{"formula": "SiH₃ on an unpassivated Si(100) wafer surface, p(2×2) with buckled dimers", "case": "undissociated, 0.85 molecules/nm²", "xc": "ωB97M-V//r2SCAN+rVV10", "remark": "the same calculation in r2SCAN+rVV10 missed its lab check; at best metastable, as a reacted form is lower in r2SCAN+rVV10", "adsorption energy (negative if bound) [eV]": -2.81}
{"formula": "Mo(CO)₆ on amorphous SiO₂ (4.1 F per nm²)", "case": "undissociated, 0.69 molecules/nm²", "xc": "r2SCAN+rVV10", "remark": "not checked against measurements; one small patch, and a learned potential made the glass; the surface is metastable, as it has a lower form", "adsorption energy (negative if bound) [eV]": -0.66}
{"formula": "SiMe2Cl2 adsorbed on bare Ir(111)", "case": "undissociated, 0.98 molecules/nm²", "xc": "rev-vdW-DF2", "remark": "the same calculation in r2SCAN+rVV10 missed its lab check; at best metastable, as a reacted form is lower in r2SCAN+rVV10", "adsorption energy (negative if bound) [eV]": -0.55}
{"formula": "BuSH adsorbed on amorphous HfO2 with 6.7 OH per nm²", "case": "coverage 0.84 per nm², intact", "xc": "r2SCAN+rVV10", "remark": "not checked against measurements; one small patch, and a learned potential made the glass", "adsorption energy (negative if bound) [eV]": -1.09}